r²SCAN gives the neutral N self-interstitial (Nᵢ) in AlSc₃YN₅ (Cm, #8) (30-atom cell, μ_i = μ_i(pure element)) a ΔE_f of 1.82 eV. WC predicts that neutral antisite Te on the Sb sublattice (Te_{Sb}) in SbTe₂ (P3̄m1, #164) (27-atom supercell, Te-rich conditions) (remark: doubtful: it includes the strain energy of another functional's geometry) has a ΔE_f of -0.03 eV. PBE predicts that a neutral W vacancy in Ta2W (P4/mmm) (24-atom cell, W-rich) has a ΔE_f of 3.03 eV. vdW-DF predicts that the neutral Cu self-interstitial (Cuᵢ) in InCuSSe (R3m, #160) (28-atom cell, μ_i = μ_i(pure element)) (remark: doubtful: it includes the strain energy of another functional's geometry) has a ΔE_f of 1.77 eV. SevenNet-l3i5 (machine-learned potential) predicts that neutral antisite Si on the Ge sublattice (Si_{Ge}) (6-fold site) in SnGe₄SiN₈ (C2/m, #12) (28-atom cell, μ_i = μ_i(pure element)) has a ΔE_f of -2.13 eV. LDA gives neutral antisite Al on the Ga sublattice (Al_{Ga}) in AlGaMo₆ (Pm3̄, #200) (32-atom cell, μ_i = μ_i(pure element)) (remark: doubtful: it includes the strain energy of another functional's geometry) a ΔE_f of -0.24 eV. r²SCAN+SOC predicts that a neutral missing Si atom (v_{Si}) (site 2 of 4) in TaTiSi₄ (Amm2, #38) (30-atom cell, μ_i = μ_i(pure element)) (remark: doubtful: it includes the strain energy of another functional's geometry) has a ΔE_f of -0.68 eV. PET-MAD-S 1.6 (machine-learned potential) predicts that neutral Cu at an interstitial site (Cuᵢ) in Si₅C (I4̄m2, #119) (30-atom supercell, Si-rich conditions) has a ΔE_f of 1.25 eV. PET-MAD-S 1.6 (machine-learned potential) predicts that a neutral Sn vacancy in SnGeSeTe (R3m) (28-atom cell, from the pure elements) has a ΔE_f of 0.49 eV. r²SCAN gives a neutral missing As atom (v_{As}) in In₃P₂As (P3m1, #156) (24-atom cell, μ_i = μ_i(pure element)) (remark: doubtful) a ΔE_f of 2.78 eV. PBE gives a neutral missing N atom (v_{N}) (site 8 of 8) in SnGe₂Si₃N₈ (Pm, #6) (28-atom cell, μ_i = μ_i(pure element)) a ΔE_f of 5.07 eV. r²SCAN predicts that a neutral missing C atom (v_{C}) in calcite-type cobalt(II) carbonate (40-atom cell, μ_i = μ_i(pure element)) (remark: doubtful: it includes the strain energy of another functional's geometry) has a ΔE_f of 5.88 eV. SevenNet-0 (machine-learned potential) predicts that a neutral missing Co atom (v_{Co}) in fluorite-type cobalt disilicide (24-atom supercell, Si-rich conditions) has a ΔE_f of 0.48 eV. LAK predicts that neutral antisite Pb on the Ga sublattice (Pb_{Ga}) in Pb₃Ga (P6₃/mmc, #194) (24-atom supercell, Ga-rich conditions) (remark: doubtful: it includes the strain energy of another functional's geometry) has a ΔE_f of -0.35 eV. PET-OMAD-S (machine-learned potential) predicts that a neutral missing Li atom (v_{Li}) in beta-PbLi (Pm3̄m, #221) (32-atom supercell, Pb-rich conditions) has a ΔE_f of 0.20 eV. PBE+D3(BJ) gives a neutral missing Hf atom (v_{Hf}) (site 1 of 3) in ZrHf₃Se₈ (P2/m, #10) (24-atom cell, μ_i = μ_i(pure element)) a ΔE_f of 7.13 eV. PET-MAD-S 1.6 (machine-learned potential) gives a neutral missing N atom (v_{N}) (next to 3 Al and 3 Sc) in Al₂InScN₄ (R3m, #160) (32-atom cell, μ_i = μ_i(pure element)) a ΔE_f of 4.50 eV. MACE-MPA-0 (machine-learned potential) predicts that a neutral Ga vacancy in α-Ga2O3 (R-3c) (40-atom cell, O-rich) has a ΔE_f of 4.06 eV. PBE predicts that a neutral missing Ni atom (v_{Ni}) (site 2 of 2) in Ni₃CoSi₈ (Cmmm, #65) (24-atom cell, μ_i = μ_i(pure element)) (remark: doubtful: it includes the strain energy of another functional's geometry) has a ΔE_f of 2.37 eV. PBE predicts that a neutral missing Hg atom (v_{Hg}) (site 1 of 2) in ZnHgS₂ (R3m, #160) (32-atom cell, μ_i = μ_i(pure element)) (remark: doubtful) has a ΔE_f of 1.92 eV. optB88-vdW gives a neutral missing Si atom (v_{Si}) (site 3 of 9) in GeSi₉ (P1, #1) (30-atom supercell, Ge-rich conditions) (remark: doubtful: it includes the strain energy of another functional's geometry) a ΔE_f of 2.36 eV. r²SCAN gives a neutral missing O atom (v_{O}) (next to 2 Al and 1 Ga) in Al₂GaInO₆ (Cm, #8) (30-atom cell, μ_i = μ_i(pure element)) (remark: doubtful: it includes the strain energy of another functional's geometry) a ΔE_f of 5.31 eV. PBE predicts that a neutral Ga vacancy in a sheet of GaS (36-atom cell, Ga-rich) has a ΔE_f of 3.46 eV. PBE gives neutral antisite W on the Nb sublattice (W_{Nb}) in a sheet of WNbS₄ (36-atom cell, μ_i = μ_i(pure element)) a ΔE_f of 0.65 eV. PBEsol gives a neutral Sc vacancy in ScAl3O6 (P-3m1) (40-atom cell, from the pure elements) a ΔE_f of 13.58 eV. LDA gives neutral antisite Se on the S sublattice (Se_{S}) in Al₂SeS (P6̄m2, #187) (32-atom cell, μ_i = μ_i(pure element)) (remark: doubtful: it includes the strain energy of another functional's geometry) a ΔE_f of 0.45 eV. SevenNet-l3i5+D3(BJ) (machine-learned potential) gives a neutral missing Se atom (v_{Se}) in 2H-molybdenum diselenide (P6₃/mmc, #194) (24-atom supercell, Mo-rich conditions) a ΔE_f of 1.66 eV. MACE-MPA-0 (machine-learned potential) predicts that a neutral missing O atom (v_{O}) (site 2 of 3) in Sn₃GeO₈ (Immm, #71) (24-atom cell, μ_i = μ_i(pure element)) has a ΔE_f of 4.11 eV. PBEsol gives neutral antisite W on the Hf sublattice (W_{Hf}) in WHfO₅ (Pmc2₁, #26) (28-atom cell, μ_i = μ_i(pure element)) a ΔE_f of 5.09 eV. LDA predicts that neutral antisite vanadium on the Ta sublattice in VNbTaN₃ (P3m1, #156) (24-atom cell, μ_i = μ_i(pure element)) has a ΔE_f of 0.05 eV. PBE predicts that a neutral missing Ge atom (v_{Ge}) (next to 1 Ge, 6 Pt and 1 Si) in Pt₈Ge₃Si₅ (Pm, #6) (32-atom cell, μ_i = μ_i(pure element)) (remark: doubtful) has a ΔE_f of 0.59 eV. PET-MAD-S 1.6 (machine-learned potential) predicts that a neutral missing Sb atom (v_{Sb}) (next to 8 Ni and 4 Pt) in Ni₃Pt₃Sb₂ (P4̄m2, #115) (32-atom cell, μ_i = μ_i(pure element)) has a ΔE_f of 1.61 eV.